Simulation summary

α-cristobalite SiO2(101) surface with 4.9 single silanol groups per nm², band of the C-C stretch of CH bonded to two C and Hf (mixed with the bend of CH bonded to two C and Hf; the 2nd highest in wavenumber of 3 such; 6 modes per cell) at the reacting site after the step O-H* + Hf(MeCp)2Me(OMe) → O-Hf(MeCp)2Me* + MeOH, cell area 1.6 nm²
functional: GGA-PBEsol
remark: not checked against measurements; the product may have lower forms; rough, from few k-points
in-plane infrared intensity I_x + I_y per cell: 16 km/mol